Simulation summary

1. orthorhombic AlInN2 (100) [wurtzite (11-20)]/tetragonal Cu2HgGeS4 (001) stack: r²SCAN+rVV10 with HSE06 band edges Ev(AlInN2) - Ev(Cu2HgGeS4) -0.30 eV, Ec(AlInN2) - Ec(Cu2HgGeS4) 1.13 eV